Calculated properties

Within MACE-MPA-0 (machine-learned potential), Fe$_{5}$Co$_{4}$Mn (P4/mmm) is found to have an elastic constant C$_{44}$ of 140.7 GPa, a Voigt-Reuss-Hill Poisson ratio ν$_{VRH}$ of 0.271, an aggregate compressional wave velocity V$_{P}$ of 6.148 km/s, a v$_{t}$ (polycrystal) of 3.444 km/s and a Debye temperature from elastic constants of 504.0 K.
Ta7Ni (I4/mmm) was studied in MACE-MPA-0 (machine-learned potential), where its elastic constant C$_{44}$ equals 60.33 GPa, its Voigt-Reuss-Hill Poisson ratio ν$_{VRH}$ equals 0.383, its aggregate compressional wave velocity V$_{P}$ equals 4.173 km/s, its v$_{t}$ (polycrystal) equals 1.815 km/s and its Debye temperature from elastic constants equals 236.3 K.
Au$_{2}$Ge (Fm-3m) was studied in r²SCAN, where its elastic constant C$_{44}$ equals 14.69 GPa, its Voigt-Reuss-Hill Poisson ratio ν$_{VRH}$ equals 0.444, its aggregate compressional wave velocity V$_{P}$ equals 3.028 km/s, its v$_{t}$ (polycrystal) equals 0.964 km/s and its Debye temperature from elastic constants equals 121.8 K.
Y$_{4}$CPb$_{2}$ (I4/mmm) was studied in PBEsol, where its elastic constant C$_{44}$ equals 23.87 GPa, its Voigt-Reuss-Hill Poisson ratio ν$_{VRH}$ equals 0.253, its aggregate compressional wave velocity V$_{P}$ equals 4.142 km/s, its v$_{t}$ (polycrystal) equals 2.384 km/s and its Debye temperature from elastic constants equals 266.9 K.
Zr2NiSi3 (P63/mmc) was studied in SevenNet-0 (machine-learned potential), where its elastic constant C$_{44}$ equals 61.93 GPa, its Voigt-Reuss-Hill Poisson ratio ν$_{VRH}$ equals 0.324, its aggregate compressional wave velocity V$_{P}$ equals 6.540 km/s, its v$_{t}$ (polycrystal) equals 3.338 km/s and its Debye temperature from elastic constants equals 454.6 K.
Within MACE-MPA-0 (machine-learned potential), Re3ZrS4Te4 (R3m) is found to have an elastic constant C$_{44}$ of 13.49 GPa, a Voigt-Reuss-Hill Poisson ratio ν$_{VRH}$ of 0.328, an aggregate compressional wave velocity V$_{P}$ of 3.314 km/s, a v$_{t}$ (polycrystal) of 1.675 km/s and a Debye temperature from elastic constants of 196.0 K.
Co$_{2}$CuAl$_{4}$ (I4/mmm) was studied in EAM (force field), where its elastic constant C$_{44}$ equals 45.17 GPa, its Voigt-Reuss-Hill Poisson ratio ν$_{VRH}$ equals 0.344, its aggregate compressional wave velocity V$_{P}$ equals 5.284 km/s, its v$_{t}$ (polycrystal) equals 2.578 km/s and its Debye temperature from elastic constants equals 355.7 K.
V4MoGe3 (I4/mcm) was studied in PET-MAD-S 1.6 (machine-learned potential), where its elastic constant C$_{44}$ equals 74.36 GPa, its Voigt-Reuss-Hill Poisson ratio ν$_{VRH}$ equals 0.271, its aggregate compressional wave velocity V$_{P}$ equals 6.259 km/s, its v$_{t}$ (polycrystal) equals 3.509 km/s and its Debye temperature from elastic constants equals 481.8 K.
Within SevenNet-l3i5 (machine-learned potential), La$_{6}$Cu$_{2}$ZnAg$_{3}$ (I4mm) is found to have an elastic constant C$_{44}$ of 17.28 GPa, a Voigt-Reuss-Hill Poisson ratio ν$_{VRH}$ of 0.365, an aggregate compressional wave velocity V$_{P}$ of 3.148 km/s, a v$_{t}$ (polycrystal) of 1.452 km/s and a Debye temperature from elastic constants of 163.2 K.
Au$_{7}$Cu (I4/mmm) was studied in SevenNet-l3i5 (machine-learned potential), where its elastic constant C$_{44}$ equals 14.68 GPa, its Voigt-Reuss-Hill Poisson ratio ν$_{VRH}$ equals 0.448, its aggregate compressional wave velocity V$_{P}$ equals 3.018 km/s, its v$_{t}$ (polycrystal) equals 0.924 km/s and its Debye temperature from elastic constants equals 121.0 K.
Within PET-OMat-S (machine-learned potential), SnNi$_{5}$ (P-62m) is found to have an elastic constant C$_{44}$ of 51.65 GPa, a Voigt-Reuss-Hill Poisson ratio ν$_{VRH}$ of 0.352, an aggregate compressional wave velocity V$_{P}$ of 5.180 km/s, a v$_{t}$ (polycrystal) of 2.473 km/s and a Debye temperature from elastic constants of 359.7 K.
Within EAM (force field), Fe$_{2}$PtPdNi$_{4}$ (P4/mmm) is found to have an elastic constant C$_{44}$ of 90.43 GPa, a Voigt-Reuss-Hill Poisson ratio ν$_{VRH}$ of 0.346, an aggregate compressional wave velocity V$_{P}$ of 4.591 km/s, a v$_{t}$ (polycrystal) of 2.229 km/s and a Debye temperature from elastic constants of 326.7 K.
Within SevenNet-l3i5 (machine-learned potential), Ba3AlO4F (I4/mcm) is found to have an elastic constant C$_{44}$ of 40.08 GPa, a Voigt-Reuss-Hill Poisson ratio ν$_{VRH}$ of 0.299, an aggregate compressional wave velocity V$_{P}$ of 4.718 km/s, a v$_{t}$ (polycrystal) of 2.525 km/s and a Debye temperature from elastic constants of 324.1 K.
Within SevenNet-l3i5 (machine-learned potential), Mn$_{5}$RuFe$_{4}$ (P4/mmm) (remark: doubtful: it relaxed to a cell whose proportions differ from the given one's by over 8%) is found to have an elastic constant C$_{44}$ of 146.2 GPa and a Voigt-Reuss-Hill Poisson ratio ν$_{VRH}$ of 0.334.
Within EAM (force field), Fe$_{3}$CoPdNi (P4mm) (remark: doubtful: it relaxed to a cell whose proportions differ from the given one's by over 8%) is found to have an elastic constant C$_{44}$ of 107.2 GPa and a Voigt-Reuss-Hill Poisson ratio ν$_{VRH}$ of 0.350.
Within PBEsol, SrFeSb2O6 (R3) (on the lattice of CaFeSb2O6) is found to have an elastic constant C$_{44}$ of 46.26 GPa, a largest local magnetic moment (spin contribution) of 3.607 Bohr magnetons, a Voigt-Reuss-Hill Poisson ratio ν$_{VRH}$ of 0.346, an aggregate compressional wave velocity V$_{P}$ of 4.254 km/s, a v$_{t}$ (polycrystal) of 2.065 km/s and a Debye temperature from elastic constants of 292.6 K.
Within SevenNet-l3i5 (machine-learned potential), ZrNb$_{4}$Co (P4/mmm) is found to have an elastic constant C$_{44}$ of 17.56 GPa, a Voigt-Reuss-Hill Poisson ratio ν$_{VRH}$ of 0.420, an aggregate compressional wave velocity V$_{P}$ of 4.606 km/s, a v$_{t}$ (polycrystal) of 1.708 km/s and a Debye temperature from elastic constants of 221.6 K.
Within HSE06, W5Mn3 (I4/mmm) (remark: doubtful) is found to have an elastic constant C$_{44}$ of 83.91 GPa, a Voigt-Reuss-Hill Poisson ratio ν$_{VRH}$ of 0.332, an aggregate compressional wave velocity V$_{P}$ of 4.409 km/s, a v$_{t}$ (polycrystal) of 2.210 km/s and a Debye temperature from elastic constants of 298.0 K.
Within MACE-MPA-0 (machine-learned potential), B$_{2}$SbAs (P-4m2) is found to have an elastic constant C$_{44}$ of 84.89 GPa, a Voigt-Reuss-Hill Poisson ratio ν$_{VRH}$ of 0.307, a H$_{V}$ (empirical estimate) of 9.596 GPa, an aggregate compressional wave velocity V$_{P}$ of 6.375 km/s, a v$_{t}$ (polycrystal) of 3.361 km/s and a Debye temperature from elastic constants of 443.0 K.
WRu3NiSi5 (P4mm) was studied in MACE-MPA-0 (machine-learned potential), where its elastic constant C$_{44}$ equals 65.73 GPa, its Voigt-Reuss-Hill Poisson ratio ν$_{VRH}$ equals 0.371, its aggregate compressional wave velocity V$_{P}$ equals 6.315 km/s, its v$_{t}$ (polycrystal) equals 2.856 km/s and its Debye temperature from elastic constants equals 411.9 K.
Within PET-OMat-S (machine-learned potential), BaBe$_{2}$NiB$_{2}$O$_{6}$F$_{2}$ (P-3) is found to have an elastic constant C$_{44}$ of 48.38 GPa, a Voigt-Reuss-Hill Poisson ratio ν$_{VRH}$ of 0.228, an aggregate compressional wave velocity V$_{P}$ of 6.828 km/s, a v$_{t}$ (polycrystal) of 4.051 km/s and a Debye temperature from elastic constants of 611.6 K.
Y$_{2}$PdZnO$_{6}$ (R-3) was studied in MACE-MPA-0 (machine-learned potential), where its elastic constant C$_{44}$ equals 31.85 GPa, its Voigt-Reuss-Hill Poisson ratio ν$_{VRH}$ equals 0.328, its aggregate compressional wave velocity V$_{P}$ equals 5.019 km/s, its v$_{t}$ (polycrystal) equals 2.542 km/s and its Debye temperature from elastic constants equals 367.0 K.
Within HSE06, V$_{2}$CrTi (P4/mmm) is found to have an elastic constant C$_{44}$ of -16.48 GPa.
Within MACE-MPA-0 (machine-learned potential), Cu$_{8}$Ga (I4/mmm) is found to have an elastic constant C$_{44}$ of 73.73 GPa, a Voigt-Reuss-Hill Poisson ratio ν$_{VRH}$ of 0.346, an aggregate compressional wave velocity V$_{P}$ of 4.587 km/s, a v$_{t}$ (polycrystal) of 2.223 km/s and a Debye temperature from elastic constants of 322.2 K.